{"compound": "ZrRh6Ge4", "space_group": "P-6m2, #187", "method": "BLYP", "electronic DOS in a window of about ±0.4 eV centered on the Fermi energy [states/eV per atom]": 0.487}
{"compound": "Ta2Ru3IrAl2", "space_group": "P4mm", "system": "neutral Ta-on-Al antisite (next to 8 Ru), 32-atom cell", "method": "SOGGA11", "electronic DOS in a window of about ±0.4 eV centered on the Fermi energy [states/eV per atom]": 0.627}
{"compound": "HfPdIn2", "space_group": "P4/mmm, #123", "system": "substitutional zinc on the indium site, 1 in 16", "method": "PBEsol", "electronic DOS in a window of about ±0.4 eV centered on the Fermi energy [states/eV per atom]": 0.432}
{"compound": "Ta2Mo2C3", "space_group": "P-1", "method": "HSE12s+SOC", "electronic DOS in a window of about ±0.4 eV centered on the Fermi energy [states/eV per atom]": 0.319}